PBEsol predicts that Sn4Ge4BSi15 (Cm) has a calculated gap between filled and empty levels of 0.000 eV.

rev-vdW-DF2 predicts that a Pb_Ga center in ordered In0.75Ga0.25Se (P3m1) (1 in 4) (remark: doubtful: the moment doesn't fit the electron count, so bands are partly filled on this k-mesh) has a calculated gap between filled and empty levels of 0.000 eV.

HSE06 gives a neutral In-on-Sb antisite (next to 1 Al and 3 Ga) in In2Ga4AlSb7 (Imm2) (28-atom cell) (remark: doubtful: the moment doesn't fit the electron count, so bands are partly filled on this k-mesh) a calculated gap between filled and empty levels of 0.000 eV, a net spin moment of the cell of 1 μB and a largest spin moment on one atom of 0.099 μB.

TASK gives a Pt_Si center in SiO2 (I-42d) (1 in 16) a calculated gap between filled and empty levels of 0.844 eV.